Simulation summary

SCAN predicts that Mg4SSeTe2 (P-42m) (-1% biaxial strain in the (001) plane) has a calculated minimum direct band gap of 2.336 eV.
GW (G₀W₀@PBE) gives GaAlAs2 (#156) (-2.4% biaxial strain parallel to (0001), zero out-of-plane strain) a calculated minimum direct band gap of 1.844 eV.
PBE+D3 predicts that In3AlN4 (#6) (+1.5% biaxial strain parallel to (100), zero out-of-plane strain) has a calculated minimum direct band gap of 0.437 eV.
r2SCAN+D4 gives Mg2C (Fm-3m) (-2.4% uniaxial strain along [001]) a calculated minimum direct band gap of 2.118 eV.